DFT results

r2SCAN+rVV10 gives tetragonal CuN3 (space group I41/amd) a volume of 11.4 Å³/atom.
r2SCAN+rVV10 predicts that Si(110) covered by IrSb3(110) has a shortest distance across of 2.28 Å.
r2SCAN+rVV10 with HSE06 band edges predicts that P63/mmc Ru(10-10) on I-42d CuGaSe2(101) (remark: this method failed a lab check: a barrier's change between two metals on one substrate) has an electron barrier of 0.824 eV and a hole barrier of 0.539 eV.
r2SCAN+rVV10 with HSE06 band edges predicts that a Sc2S3(001)/PtS(101) heterostructure has a valence offset (film less substrate) of -0.495 eV and a conduction offset (film less substrate) of -0.130 eV.